DFT results

K₄NaMn₃Br₁₂ (Im3̄m, #229); r²SCAN; TC: 123 K; MFA critical temperature Tc: 228 K; Curie-Weiss temperature θCW: 228 K; magnon bandwidth W: 56 meV
ScMgRu₄Ga₂ (P4/mmm, #123); r²SCAN; TC: 128 K
Ca3Mg2Ni2As4 (P-3m1); r²SCAN; TC: 40 K; MFA critical temperature Tc: 84 K; Curie-Weiss temperature θCW: 84 K
Hf₃Mn₂Zn (P4/mmm, #123); r²SCAN; TC: 943 K; MFA critical temperature Tc: 1270 K; Curie-Weiss temperature θCW: 1270 K; magnon bandwidth W: 562 meV
W₃Cr₂ (P4/mmm, #123); r²SCAN; TC: 99 K; MFA critical temperature Tc: 106 K; Curie-Weiss temperature θCW: 106 K; magnon bandwidth W: 251 meV
europium(II) sulfate (EuSO₄) (Pnma, #62); r2SCAN+U; TC: 0.88 K; MFA critical temperature Tc: 1.1 K; Curie-Weiss temperature θCW: 1.1 K; magnon bandwidth W: 0.12 meV; magnon stiffness constant D: 0.32 meV Å²; exchange stiffness coefficient: 0.01 pJ/m [experiment: Curie-Weiss temperature -4 K (BaSO4 type, fit over 83-343 K, magnetic susceptibility)]
CrRh₅Pt₂ (I4/mmm, #139); r²SCAN; TC: 695 K; MFA critical temperature Tc: 805 K; Curie-Weiss temperature θCW: 805 K; magnon bandwidth W: 241 meV
Li2CrVO4 (C2/m); r²SCAN; TC: 152 K; magnon stiffness constant D: 160 meV Å²; exchange stiffness coefficient: 0.91 pJ/m
CrTeSe (P21/m); r²SCAN; TC: 306 K; MFA critical temperature Tc: 485 K; Curie-Weiss temperature θCW: 485 K; magnon stiffness constant D: 165 meV Å²; exchange stiffness coefficient: 2.4 pJ/m
V₅Ru₄Ir (P4/mmm, #123); r²SCAN; TC: 142 K
Ca₃Cu₃(AsO₄)₄ (P2₁/c, #14); r2SCAN+U; TC: 1.4 K
Ti2MnSi2 (P4/mbm); r²SCAN; TC: 548 K; MFA critical temperature Tc: 642 K; Curie-Weiss temperature θCW: 642 K; magnon bandwidth W: 245 meV; magnon stiffness constant D: 909 meV Å²; exchange stiffness coefficient: 11 pJ/m